[r²SCAN] intermetallic Ti3Fe2Zn (P4/mmm, tetragonal), external pressure of 7.5 GPa (remark: without LO-TO splitting): maximum zone-center phonon frequency (no LO-TO splitting) = 373 cm⁻¹
[SevenNet-l3i5 (machine-learned potential)] Ti2RuPtGa2 (P-6m2) (remark: without LO-TO splitting): maximum zone-center phonon frequency (no LO-TO splitting) = 263 cm⁻¹
[PET-MAD-S 1.6 (machine-learned potential)] ordered SnS0.5Se0.5 (I41/amd, tetragonal), external pressure of 2 GPa (remark: without LO-TO splitting): maximum zone-center phonon frequency (no LO-TO splitting) = 174 cm⁻¹
[GGA-PBEsol] Cs2SnSe3 (cesium tin selenide) (Cmcm, orthorhombic) (remark: without LO-TO splitting): maximum zone-center phonon frequency (no LO-TO splitting) = 244 cm⁻¹
[r²SCAN] intermetallic LaAg2Al2 (I4/mmm, tetragonal), +3% strain along [110], no Poisson relaxation (remark: without LO-TO splitting): maximum zone-center phonon frequency (no LO-TO splitting) = 322 cm⁻¹
[r²SCAN+D3(BJ)-ATM] HfMgSiO5 (Cc, monoclinic), external pressure of 12 GPa (remark: without LO-TO splitting): maximum zone-center phonon frequency (no LO-TO splitting) = 1059 cm⁻¹
[GGA-PBEsol] Sr4GeSI2 (P2/m, monoclinic) (remark: without LO-TO splitting): maximum zone-center phonon frequency (no LO-TO splitting) = 192 cm⁻¹
[HSE12s] CsRb2P (cesium rubidium phosphide) (Fm-3m, cubic) (remark: without LO-TO splitting): maximum zone-center phonon frequency (no LO-TO splitting) = 106 cm⁻¹
[LDA] Cd3ZnS3Se (R3m) (remark: without LO-TO splitting): maximum zone-center phonon frequency (no LO-TO splitting) = 300 cm⁻¹
[GGA-PBEsol] RbNaLiP (rubidium sodium lithium phosphide) (R3m, rhombohedral) (remark: without LO-TO splitting): maximum zone-center phonon frequency (no LO-TO splitting) = 332 cm⁻¹
[MACE-MPA-0 (machine-learned potential)] Cu2Sc2S2TeSe (Cm, monoclinic) (remark: without LO-TO splitting): maximum zone-center phonon frequency (no LO-TO splitting) = 283 cm⁻¹
[r²SCAN+rVV10] TiTe2 (titanium telluride) (P63/mmc, hexagonal) (remark: without LO-TO splitting): maximum zone-center phonon frequency (no LO-TO splitting) = 279 cm⁻¹